DFT results

Within rev-vdW-DF2, the reaction Rh(EtCp)(CO)2* → Rh(EtCp)(CO)* + CO* on Rh(111) (remark: it probably has a faster way to split) is found to have a Rh-C bond length in the transition state (breaking bond) of 2.46 angstrom, an absolute value of the transition-state imaginary frequency, frozen slab of 122 cm-1, a net adsorbate charge at the transition state from Bader analysis of -0.04 e and a ZPE correction to the forward barrier of -0.03 eV. Within rev-vdW-DF2, cleavage of Rh(CH2CHCH2)2(CH2CCH2)* into Rh(CH2CHCH2)2* and CH2CCH2* on MnP-type RhSi(011) terminated by Si (axis convention b < a < c) is found to have a Rh-C bond length in the transition state (breaking bond) of 2.96 angstrom, an absolute value of the transition-state imaginary frequency, frozen slab of 58 cm-1, a net adsorbate charge at the transition state from Bader analysis of -1.83 e and a ZPE correction to the forward barrier of 0.01 eV.